Simulation summary

Calculations on ordered Pt₅In₀.₅Ga₀.₅ (space group C2/m) with PET-OMat-S (machine-learned potential) yield an isotropic aggregate V_S of 1.579 km/s and a θ_D^el of 211.9 K.